Simulation summary

1. Sn₃V₂Se₁₀ (No. 164), at 8 GPa: r²SCAN+D3(BJ) DOS within ~0.4 eV of E_F 0.348 states/eV per atom, near-E_F spin polarization 72.73 %, largest local spin magnetic moment μ_spin 1.529 μ_B
2. RuCo2Ni2Si10 (R3m), at 3 GPa: DFT (PBEsol) DOS within ~0.4 eV of E_F 0.273 states/eV per atom
3. Cu₆Ba₃SiGe₂ (No. 12), C2/m order with 56% unlike pairs: HSE06 hybrid DFT DOS within ~0.4 eV of E_F 0.325 states/eV per atom
4. Pt6CoSi7 (P4/mmm): HSE06 hybrid DFT DOS within ~0.4 eV of E_F 0.283 states/eV per atom
5. NiCoSi₄ (No. 59), +3% biaxial strain in the (100) plane: DFT (PBEsol) DOS within ~0.4 eV of E_F 0.219 states/eV per atom, average in-plane stress (tensile positive) 8.603 GPa
6. Mo3VS8 (Cmcm): rVV10 DOS within ~0.4 eV of E_F 0.376 states/eV per atom, Voigt–Reuss–Hill shear modulus 32.74 GPa, E_VRH 82.44 GPa, frequency of the highest optical mode at Γ in the computed cell 421.7 1/cm, ΔE relative to the Pmm2 configuration 1.570 meV/atom, Hill-averaged Poisson ratio 0.259
7. Mn₅B₂ (No. 15), on the lattice of Mn5C2: DFT (PBEsol) DOS within ~0.4 eV of E_F 1.052 states/eV per atom
8. Ni₇PtCoFe₃ (No. 47): HSE12s (remark: doubtful: the cell isn't fully relaxed) DOS within ~0.4 eV of E_F 0.308 states/eV per atom, near-E_F spin polarization -30.57 %, largest local spin magnetic moment μ_spin 3.593 μ_B